Simulation summary

r2SCAN+rVV10 gives CuInGe₂P₄ (space group P2₁2₁2₁) a net moment of 0.00 μB/atom.
r2SCAN+U predicts that TaWO₅ (space group P2₁/c) has a net moment of 0.00 μB/atom.
PBEsol predicts that the (103) face of YCoC (space group P4₂/mmc) has a surface energy of 1.89 J/m2.
r2SCAN predicts that Ta₄V₁₂Cr₃MnB₁₆ (space group I4/m) has a bulk modulus of 255 GPa.